Crystal, Case, Theory, Remark, c-axis strain ε_c for an unconstrained cell [%], Lattice strain perpendicular to the c axis upon cell relaxation [%], "Ratio of linear lattice strain to dopant concentration, ε/N [Å³]", Calculated lattice-strain component of ΔE_g upon doping [eV]
SnO2 (P42/mnm) with Cl on 1.56% of the O sites (8.6×10²⁰ cm⁻³), "periodic array of neutral dopants, at the undoped r2SCAN lattice, site symmetry mm2", r²SCAN, "not checked against measurements; another form is close in energy, and other methods may prefer it", 0.480, 0.583, 6.37, -0.188
aluminum-doped 4H-SiC (P6_3mc) with [Al_Si] = 3.8×10²⁰ cm⁻³ (0.781% of that sublattice), "periodic array of neutral dopants, site beside 4 C (hexagonal), at the undoped r2SCAN lattice, site symmetry 3m", r²SCAN, "not checked against measurements; another form is close in energy, and other methods may prefer it", 0.071, 0.031, 1.17, -0.002
Si3Ge (P-4m2) with Sn on 4.17% of the Si sites (1.5×10²¹ cm⁻³), "ordered alloy, periodic array of neutral dopants, site beside 2 Si and 2 Ge, at the undoped r2SCAN lattice, site symmetry mm2", r²SCAN, "not checked against measurements; another form is close in energy, and other methods may prefer it", 0.615, 0.613, 4.07, 0.041
"Sb-doped 4H-SiC (P6₃mc, 1.3×10²¹ cm⁻³, 2.78% of Si sites substituted)", "periodic array of neutral dopants, site beside 4 C (quasi-cubic), at the undoped r2SCAN lattice, site symmetry 3m", r²SCAN, "not checked against measurements; another form is close in energy, and other methods may prefer it", 0.457, 0.424, 3.24, -0.001
indium-doped Si3Ge (P-4m2) with [In_Si] = 1.5×10²¹ cm⁻³ (4.17% of that sublattice), "ordered alloy, periodic array of neutral dopants, site beside 2 Si and 2 Ge, at the undoped r2SCAN lattice, site symmetry mm2", r²SCAN, "not checked against measurements; another form is close in energy, and other methods may prefer it", 0.609, 0.580, 3.91, 0.038
"As-doped 4H-SiC (P6₃mc, 1.0×10²¹ cm⁻³, 2.08% of C sites substituted)", "periodic array of neutral dopants, site beside 4 Si (hexagonal), at the undoped r2SCAN lattice, site symmetry 3m", r²SCAN, "not checked against measurements; another form is close in energy, and other methods may prefer it", 0.538, 0.513, 5.17, 0.000
"Ge-doped 4H-SiC (P6₃mc, 1.3×10²¹ cm⁻³, 2.78% of Si sites substituted)", "periodic array of neutral dopants, site beside 4 C (hexagonal), at the undoped r2SCAN lattice, site symmetry 3m", r²SCAN, "not checked against measurements; another form is close in energy, and other methods may prefer it", 0.137, 0.138, 1.02, 0.000
"Sn-doped 4H-SiC (P6₃mc, 1.3×10²¹ cm⁻³, 2.78% of Si sites substituted)", "periodic array of neutral dopants, site beside 4 C (hexagonal), at the undoped r2SCAN lattice, site symmetry 3m", r²SCAN, "not checked against measurements; another form is close in energy, and other methods may prefer it", 0.442, 0.447, 3.31, 0.001
4H-SiC (P63mc) with Sb on 1.56% of the Si sites (7.6×10²⁰ cm⁻³), "periodic array of neutral dopants, site beside 4 C (hexagonal), at the undoped r2SCAN lattice, site symmetry 3m", r²SCAN, "not checked against measurements; another form is close in energy, and other methods may prefer it", 0.254, 0.233, 3.18, -0.001
tellurium-doped 4H-SiC (P6_3mc) with [Te_Si] = 7.6×10²⁰ cm⁻³ (1.56% of that sublattice), "periodic array of neutral dopants, site beside 4 C (hexagonal), at the undoped r2SCAN lattice, site symmetry 3m", r²SCAN, "not checked against measurements; another form is close in energy, and other methods may prefer it", 0.063, 0.392, 3.74, 0.017
phosphorus-doped 4H-SiC (P6_3mc) with [P_C] = 7.6×10²⁰ cm⁻³ (1.56% of that sublattice), "periodic array of neutral dopants, site beside 4 Si (hexagonal), at the undoped r2SCAN lattice, site symmetry 3m", r²SCAN, "not checked against measurements; another form is close in energy, and other methods may prefer it", 0.327, 0.306, 4.14, 0.000